## reaction AlH(acac)* → Al(acac)* + H* on Al/Co-terminated CoAl(110), acac: acetylacetonate
harmonic transition-state theory on r2SCAN+rVV10//rev-vdW-DF2 results
remark: the same calculation in rev-vdW-DF2 missed its lab check on barriers; the slab's lower magnetic state isn't used
log10 of the backward rate constant in s⁻¹ (300 °C, per site at unit coverages): 12.5